Computed values

Compound & Symmetry & Functional & Reflectivity for light of wavelength 450 nm [%] & Reflectivity for light of wavelength 550 nm [%] & Reflectivity for light of wavelength 633 nm [%] & Reflectivity for light of wavelength 650 nm [%] \\
\hline
Sr$_{2}$Pt$_{3}$AuBi$_{4}$ & P-4m2, No. 115 & r2SCAN+rVV10 & 43 & 50 & 56 & 56 \\
Sr$_{4}$NiRh$_{2}$C$_{5}$ & C2/m, No. 12 & r2SCAN & 33 & 33 & 34 & 35 \\
Sc$_{6}$RhIr$_{5}$ & Cmmm, No. 65 & r2SCAN & 31 & 53 & 65 & 66 \\
Y2Ga2Al3 & C2/m & r2SCAN & 57 & 58 & 58 & 58 \\